Simulation summary

We ran PET-MAD-S 1.6 (machine-learned potential) on tetragonal CdNa2Se4Si (No. 121) and found that its min. optical phonon freq. at Γ (imag. as negative) is 43.78 1/cm.